Calculated properties

Q: What does r²SCAN with a full core hole give for the O atom (of those within 4 Å) whose 1s level changes most at an O vacancy (charge +2) in amorphous Ga2O3 (remark: such values missed their lab check; a learned potential made the glass; some sites aren't minima in HSE06; some sites include a lasting rearrangement of the glass)?
A: The maximum over 16 sites of the intensity-weighted mean energy of the O K-edge absorption in the 528–548 eV range, with 1 eV broadening and calibration to the measured ZnO peak is 539.14 eV, the site-to-site variation (1σ) in the O K-edge XAS centroid energy across 16 sites is 0.19 eV, the O K-edge onset shift relative to the same atom without the defect, averaged over 16 sites is 0.07 eV, the lowest value over 16 sites of the oxygen K-edge X-ray absorption onset shift, referenced to the same atom without the defect is -0.41 eV, the shift in the O K-edge onset energy relative to the same atom in the defect-free structure, highest value among 16 sites is 0.65 eV and the variability (1 SD) of the O K-edge absorption threshold shift across 16 sites is 0.35 eV.

Q: What does r²SCAN with half a core hole give for a hydroxyl's O at interstitial H (charge +1) in low-density a-InGaZnO$_4$ model with ρ = 5.53 g·cm⁻³ (remark: such values missed their lab check; a learned potential made the glass; some sites aren't minima in HSE06; some sites include a lasting rearrangement of the glass)?
A: The maximum over 16 sites of the intensity-weighted mean energy of the O K-edge absorption in the 528–548 eV range, with 1 eV broadening and calibration to the measured ZnO peak is 540.59 eV, the site-to-site variation (1σ) in the O K-edge XAS centroid energy across 16 sites is 0.21 eV, the O K-edge onset shift relative to the same atom without the defect, averaged over 16 sites is 1.85 eV, the lowest value over 16 sites of the oxygen K-edge X-ray absorption onset shift, referenced to the same atom without the defect is 1.25 eV, the shift in the O K-edge onset energy relative to the same atom in the defect-free structure, highest value among 16 sites is 2.42 eV and the variability (1 SD) of the O K-edge absorption threshold shift across 16 sites is 0.30 eV.